thermal atomic layer deposition of Ir on Ir(111) from IrF6 and (CH3)2NNH2, with IrF6 dosed first, doses: 10 Pa for 2 s then 100 Pa for 10 s, with 5 s purges; a mean-field microkinetic model on RPBE//rev-vdW-DF2 (worse than guessing on published processes) (remark: this model missed its lab check; etching; that may be false, as this functional puts deposition too far uphill; etching may be this functional's error); net areal density of Ir atoms added per cycle at 400 °C -4.0 atoms/nm²